Calculated properties

Q: What does r²SCAN+rVV10 give for the reaction Hf(py)2* + 4 Cl* → Hf vacancy + HfCl4(py)2(g) (py = pyridine) at a top Hf atom (originally bonded to 4 O and 3 Cl) on surface-chlorinated monoclinic HfO2(-111) (Cl coverage: 9.2 atoms/nm²) (1.31 nm² cell) (remark: not checked against measurements; a state may be metastable; crowded by its periodic images; includes the strain of a crowded layer; may include a rearrangement of the surface)?
A: The etch product desorption energy is 1.88 eV.

Task: estimate the r²SCAN+rVV10 result for the reaction AlBr3* → Al vacancy + AlBr3(g) at a top Al atom (originally bonded to 3 F and 3 O) on fluorinated alpha-Al2O3(0001), 10.2 F/nm² (in a rebuilt form of the surface, 1.37 nm² cell) (remark: not checked against measurements; a state may be metastable; the starting site has a lower form; the surface has many rebuilt forms, and lower ones may exist).
Answer: etch product desorption energy 4.28 eV

Task: estimate the r²SCAN+rVV10 result for the reaction Al(NH3)* + 3 F* → Al vacancy + AlF3(NH3)(g) at a top Al atom (originally bonded to 5 F) on (11-20) face of alpha-AlF3 (1.39 nm² cell) (remark: not checked against measurements).
Answer: etch product desorption energy 4.63 eV